First-principles data

r2SCAN+D4 predicts that a N dopant on an O site (site 1 of 2) in BBaNaO3 in C2/m (1 in 24) has a M_tot per cell of 1 μB and a highest spin magnetic moment among all atomic sites of 0.485 μB.
r2SCAN meta-GGA gives the Fe-Co-Ni compound Fe5CoNi4 in P4/mmm a net spin moment of 1.86 μB per atom.
HSE06 hybrid DFT gives an In dopant on a Pb site in titanium lead oxide Ti6Pb2O in P-3m1 (1 in 6) (remark: doubtful: it includes the strain energy of another functional's geometry) a substitution energy E_sub of -0.30 eV.
mTASK gives Sn substituting for Ge in HfGe2SiO8 in C2/m (1 in 4) a theoretical largest energy gap near the Fermi level of 4.098 eV and a theoretical E_LUMO − E_HOMO of 4.098 eV.
r2SCAN meta-GGA gives the strontium silver bismuth selenide SrAgBiSe3 in P21/m a theoretical largest energy gap near the Fermi level of 1.161 eV and a theoretical E_LUMO − E_HOMO of 1.161 eV.
PBEsol+DMFT gives ZnCr2Te4 in Fd-3m a largest long-lived d-shell local moment in the paramagnetic state of 3.403 μB and an instantaneous d-shell moment (maximum over sites) of 3.606 μB.
r2SCAN+rVV10 gives a Fe dopant on a Rh site (site 2 of 2) in strontium rhodium phosphide SrRh2P2 in P3221 (1 in 12) a substitution energy E_sub of 1.30 eV.
r2SCAN meta-GGA predicts that the strontium scandium oxide Sr2Sc2O5 in C2/m has a ΔEf of -3.42 eV/atom.
DD-r2SCANH predicts that the neutral P vacancy (site 3 of 7) in indium gallium aluminum phosphide In3GaAl3P7 in Cm (42-atom cell) has a theoretical E_LUMO − E_HOMO of 0.000 eV and a highest spin magnetic moment among all atomic sites of 0.127 μB.
optB88-vdW predicts that a (10-10) film of La3RhNi2Sn3 (about 13 Å thick (on the ordered crystal's own axes)) has a theoretical band-gap energy of 0.00 eV.
r2SCAN+D3(BJ) predicts that a 2D sheet of indium bismuth sulfide InBiS in C2/m (3 layers) has a theoretical band-gap energy of 1.01 eV.
HISS predicts that the Zr-Ag compound Zr4Ag in I4/mmm has a theoretical band-gap energy of 0.00 eV.
r2SCAN+SOC predicts that a Ga dopant on a Si site in ordered Si0.5Ge0.5 in Pmmn (1 in 16) (remark: doubtful: it includes the strain energy of another functional's geometry) has a substitution energy E_sub of 0.27 eV.
r2SCAN meta-GGA gives the Sc-Hf-Ir-Co compound ScHfIrCo in F-43m a ΔEf of -0.81 eV/atom.
rev-vdW-DF2 predicts that Br substituting for Se in a sheet of WMoS3Se (1 in 6) (remark: doubtful) has a work function of 3.95 eV.
r2SCAN meta-GGA predicts that the (110) surface of Mg4ZnGa in P4/mmm (9.2 Å film) (remark: doubtful) has a DOS within ~0.2 eV of EF of 0.312 states/eV per atom.
DFT-LDA predicts that neutral F at an interstitial site in GaGeNaO4 in I-4 (35-atom cell, from the pure elements) (remark: doubtful: it includes the strain energy of another functional's geometry) has an energy of formation of -0.41 eV.
rSCAN gives the Sr-Al-Ga compound SrAl4Ga2 in Pmm2 (remark: doubtful: it includes the strain energy of another functional's geometry) a ΔEf of -0.19 eV/atom.
CHGNet 0.3.0 (machine-learned potential) predicts that a (1 1 1)-oriented surface of Ca-Rh compound Ca2Rh in Fm-3m (15.7 Å film) has a surface energy per unit area of 0.46 J/m².
HSE06 hybrid DFT predicts that C substituting for N (site 4 of 4) in In5GaN6 in R3 (1 in 12) (remark: doubtful: it includes the strain energy of another functional's geometry) has a substitution energy E_sub of 3.49 eV.
r2SCAN meta-GGA predicts that the (110) surface of Ta4Rh5In in P4/mmm (8.1 Å film) has an average nearest-neighbour interatomic distance of 2.663 angstrom, a film thickness measured between the outermost atomic centers of 7.079 angstrom and a shortest nearest-neighbor distance of 2.585 angstrom.
PBEsol+SOC predicts that the cerium nickel germanide CeNi2Ge2 in I4/mmm has a DOS within ~0.2 eV of EF of 1.497 states/eV per atom, a highest spin magnetic moment among all atomic sites of 0.065 μB and a magnitude of the largest atomic orbital magnetic moment of 0.050 μB.
r2SCAN+rVV10 predicts that a Mo dopant on a Cr site in Cr-Al compound CrAl3 in I4/mmm (1 in 8) has a substitution energy E_sub of -0.37 eV.
GFN1-xTB (tight binding) predicts that Pt7S8Sb in P1 (middle pair) has a pair interaction energy (negative = attractive) of 0.157 eV.
HSE06 hybrid DFT predicts that Cd2HgSSe2 (1 0 0) in I-4m2 (6.4 Å film) has a theoretical lowest direct bandgap of 1.966 eV.
DFT (PBEsol) gives the strontium gold nitride Sr2AuN in P21/m a modulus of rigidity (Hill average) of 25.59 GPa, a Hill-averaged Young's modulus of 66.09 GPa, a Poisson's ratio (Voigt–Reuss–Hill average) of 0.292, a longitudinal wave speed cL in a polycrystal of 3.510 km/s, a polycrystalline shear wave velocity of 1.903 km/s and a ΘD (elastic) of 223.3 K.
r2SCAN meta-GGA predicts that the (100) surface of HfNb2IrO8 in Cmmm (10.2 Å film) has a DOS within ~0.2 eV of EF of 0.389 states/eV per atom.
DFT-LDA gives a 2D sheet of zirconium tungsten molybdenum sulfide ZrWMoS6 in Cm (1 layer) a theoretical band-gap energy of 0.31 eV.
r2SCAN meta-GGA gives a Pb dopant on a Si site in zirconium iron silicide Zr6FeSi2 in P31m (1 in 6) a DOS within ~0.4 eV of EF of 0.995 states/eV per atom.
vdW-DF3-opt2 predicts that the (100) surface of RuRh3 in I4/mmm (9.4 Å film) (remark: doubtful: it includes the strain energy of another functional's geometry) has a surface energy per unit area of 2.99 J/m².
HSE06 hybrid DFT predicts that a (0 1 0)-oriented surface of Ba-Al compound Ba3Al4 in Immm (12.7 Å film) has a DOS within ~0.2 eV of EF of 0.668 states/eV per atom.
r2SCAN meta-GGA gives the Sr-Mg-Zn compound SrMgZn in P4/nmm a unit-cell parameter a of 4.589 angstrom, a length of lattice vector c of 7.999 angstrom, a ρ of 3.496 g/cm³, an average nearest-neighbour interatomic distance of 3.049 angstrom and a shortest nearest-neighbor distance of 2.874 angstrom.